Task: estimate the r²SCAN+SOC result for C8H14MgN4O8 [P2_1/c].
Answer: valence-band spin splitting 0.00 meV, linear-in-k valence-band spin-splitting parameter 0.00 eV Å, spin-splitting energy ΔE (CB) 0.00 meV and conduction-band spin-splitting coefficient α 0.00 eV Å

Task: estimate the r²SCAN+SOC result for Sn2SeI2 [R-3m].
Answer: valence-band spin splitting 0.00 meV, linear-in-k valence-band spin-splitting parameter 0.00 eV Å, spin-splitting energy ΔE (CB) 0.00 meV and conduction-band spin-splitting coefficient α 0.00 eV Å

Q: What does r²SCAN+SOC give for Pb(HF2)2 [Fddd]?
A: The valence-band spin splitting is 0.00 meV, the linear-in-k valence-band spin-splitting parameter is 0.00 eV Å, the spin-splitting energy ΔE (CB) is 0.00 meV and the conduction-band spin-splitting coefficient α is 0.00 eV Å.

Task: estimate the r²SCAN+SOC result for Tl(SO4)(OH) [P1].
Answer: valence-band spin splitting 9 meV, linear-in-k valence-band spin-splitting parameter 0.06 eV Å and spin-splitting energy ΔE (CB) 0.00 meV

Q: What does r²SCAN+SOC give for LaSeF (lanthanum fluoride selenide) [P6_3/mmc]?
A: The valence-band spin splitting is 0.00 meV, the linear-in-k valence-band spin-splitting parameter is 0.00 eV Å, the spin-splitting energy ΔE (CB) is 0.00 meV and the conduction-band spin-splitting coefficient α is 0.00 eV Å.

Q: What does r²SCAN+SOC give for Ra2SrTi3O9 [Cmm2]?
A: The valence-band spin splitting is 0.00 meV and the spin-splitting energy ΔE (CB) is 0.00 meV.

Task: estimate the r²SCAN+SOC result for C14H28Al4B2Br14N4 [P-1].
Answer: valence-band spin splitting 0.00 meV, linear-in-k valence-band spin-splitting parameter 0.00 eV Å, spin-splitting energy ΔE (CB) 0.00 meV and conduction-band spin-splitting coefficient α 0.00 eV Å

Task: estimate the r²SCAN+SOC result for CNS2F5 [P-1].
Answer: valence-band spin splitting 0.00 meV, linear-in-k valence-band spin-splitting parameter 0.00 eV Å, spin-splitting energy ΔE (CB) 0.00 meV and conduction-band spin-splitting coefficient α 0.00 eV Å

Task: estimate the r²SCAN+SOC result for CaScGaS4 [Imma].
Answer: valence-band spin splitting 0.00 meV, linear-in-k valence-band spin-splitting parameter 0.00 eV Å, spin-splitting energy ΔE (CB) 0.00 meV and conduction-band spin-splitting coefficient α 0.00 eV Å

Task: estimate the r²SCAN+SOC result for Ba2Pd(OH)6 [P21/c].
Answer: valence-band spin splitting 0.00 meV, linear-in-k valence-band spin-splitting parameter 0.00 eV Å, spin-splitting energy ΔE (CB) 0.00 meV and conduction-band spin-splitting coefficient α 0.00 eV Å

Q: What does r²SCAN+SOC give for CaMgGe [Pnma]?
A: The valence-band spin splitting is 0.00 meV, the linear-in-k valence-band spin-splitting parameter is 0.00 eV Å, the spin-splitting energy ΔE (CB) is 0.00 meV and the conduction-band spin-splitting coefficient α is 0.00 eV Å.

Task: estimate the r²SCAN+SOC result for Ba2CdBiSb [Cmc21].
Answer: valence-band spin splitting 76 meV, linear-in-k valence-band spin-splitting parameter 1.4 eV Å, spin-splitting energy ΔE (CB) 55 meV and conduction-band spin-splitting coefficient α 1.2 eV Å

Q: What does r²SCAN+SOC give for C10H2I2O2S2 [P2_1/c]?
A: The valence-band spin splitting is 0.00 meV, the linear-in-k valence-band spin-splitting parameter is 0.00 eV Å, the spin-splitting energy ΔE (CB) is 0.00 meV and the conduction-band spin-splitting coefficient α is 0.00 eV Å.

Task: estimate the r²SCAN+SOC result for C10H6N4O5Zn [P-1].
Answer: valence-band spin splitting 0.00 meV, linear-in-k valence-band spin-splitting parameter 0.00 eV Å, spin-splitting energy ΔE (CB) 0.00 meV and conduction-band spin-splitting coefficient α 0.00 eV Å

Task: estimate the r²SCAN+SOC result for Sr3P2 (strontium phosphide) [I-42d].
Answer: valence-band spin splitting 0.00 meV and spin-splitting energy ΔE (CB) 0.00 meV

Task: estimate the r²SCAN+SOC result for Ba3V4S13 [C2/c].
Answer: valence-band spin splitting 0.00 meV, linear-in-k valence-band spin-splitting parameter 0.00 eV Å, spin-splitting energy ΔE (CB) 0.00 meV and conduction-band spin-splitting coefficient α 0.00 eV Å

Q: What does r²SCAN+SOC give for Na2TlBiSe4 [P2/m]?
A: The valence-band spin splitting is 0.00 meV, the linear-in-k valence-band spin-splitting parameter is 0.00 eV Å, the spin-splitting energy ΔE (CB) is 0.00 meV and the conduction-band spin-splitting coefficient α is 0.00 eV Å.

Q: What does r²SCAN+SOC give for BaIn2P2 [R-3m]?
A: The valence-band spin splitting is 0.00 meV, the linear-in-k valence-band spin-splitting parameter is 0.00 eV Å, the spin-splitting energy ΔE (CB) is 0.00 meV and the conduction-band spin-splitting coefficient α is 0.00 eV Å.

Task: estimate the r²SCAN+SOC result for ZnPdBr6 [C2/m].
Answer: valence-band spin splitting 0.00 meV, linear-in-k valence-band spin-splitting parameter 0.00 eV Å, spin-splitting energy ΔE (CB) 0.00 meV and conduction-band spin-splitting coefficient α 0.00 eV Å

Q: What does r²SCAN+SOC give for LiNbRhIn [F-43m]?
A: The valence-band spin splitting is 30 meV, the spin-splitting energy ΔE (CB) is 0.00 meV and the conduction-band spin-splitting coefficient α is 0.07 eV Å.

Task: estimate the r²SCAN+SOC result for TlBaIO6 [P-31c].
Answer: valence-band spin splitting 0.00 meV, linear-in-k valence-band spin-splitting parameter 0.00 eV Å, spin-splitting energy ΔE (CB) 0.00 meV and conduction-band spin-splitting coefficient α 0.00 eV Å

Q: What does r²SCAN+SOC give for Cs2ScInI6 [Fm-3m]?
A: The valence-band spin splitting is 0.00 meV, the linear-in-k valence-band spin-splitting parameter is 0.00 eV Å, the spin-splitting energy ΔE (CB) is 0.00 meV and the conduction-band spin-splitting coefficient α is 0.00 eV Å.

Task: estimate the r²SCAN+SOC result for Li2SrThF8 [I-4].
Answer: valence-band spin splitting 28 meV, linear-in-k valence-band spin-splitting parameter 0.10 eV Å and spin-splitting energy ΔE (CB) 44 meV

Task: estimate the r²SCAN+SOC result for K2ZnBr3Cl [P21/m].
Answer: valence-band spin splitting 0.00 meV, linear-in-k valence-band spin-splitting parameter 0.00 eV Å, spin-splitting energy ΔE (CB) 0.00 meV and conduction-band spin-splitting coefficient α 0.00 eV Å

Q: What does r²SCAN+SOC give for Zn(BF4)2 (zinc tetrafluoroborate) [C2/m]?
A: The valence-band spin splitting is 0.00 meV, the linear-in-k valence-band spin-splitting parameter is 0.00 eV Å, the spin-splitting energy ΔE (CB) is 0.00 meV and the conduction-band spin-splitting coefficient α is 0.00 eV Å.

Task: estimate the r²SCAN+SOC result for CeY2S5 [Cmcm].
Answer: valence-band spin splitting 0.00 meV, linear-in-k valence-band spin-splitting parameter 0.00 eV Å, spin-splitting energy ΔE (CB) 0.00 meV and conduction-band spin-splitting coefficient α 0.00 eV Å

Task: estimate the r²SCAN+SOC result for Zn2TeSe [R3m].
Answer: valence-band spin splitting 0.00 meV, spin-splitting energy ΔE (CB) 0.00 meV and conduction-band spin-splitting coefficient α 0.18 eV Å

Q: What does r²SCAN+SOC give for cubic rubidium germanium iodide?
A: The valence-band spin splitting is 0.00 meV, the linear-in-k valence-band spin-splitting parameter is 0.00 eV Å, the spin-orbit split-off energy of the conduction band is 0.19 eV, the spin-splitting energy ΔE (CB) is 0.00 meV and the conduction-band spin-splitting coefficient α is 0.00 eV Å.

Q: What does r²SCAN+SOC give for TlCeCuSe3 [Cmcm]?
A: The valence-band spin splitting is 0.00 meV, the linear-in-k valence-band spin-splitting parameter is 0.00 eV Å, the spin-splitting energy ΔE (CB) is 0.00 meV and the conduction-band spin-splitting coefficient α is 0.00 eV Å.

Task: estimate the r²SCAN+SOC result for CuAsCl [R-3m].
Answer: valence-band spin splitting 0.00 meV, linear-in-k valence-band spin-splitting parameter 0.00 eV Å, spin-splitting energy ΔE (CB) 0.00 meV and conduction-band spin-splitting coefficient α 0.00 eV Å

Task: estimate the r²SCAN+SOC result for C11H11N9O3 [P-1].
Answer: valence-band spin splitting 0.00 meV, linear-in-k valence-band spin-splitting parameter 0.00 eV Å, spin-splitting energy ΔE (CB) 0.00 meV and conduction-band spin-splitting coefficient α 0.00 eV Å

Task: estimate the r²SCAN+SOC result for C10H12N2O6SZn [C2/c].
Answer: valence-band spin splitting 0.00 meV, linear-in-k valence-band spin-splitting parameter 0.00 eV Å, spin-splitting energy ΔE (CB) 0.00 meV and conduction-band spin-splitting coefficient α 0.00 eV Å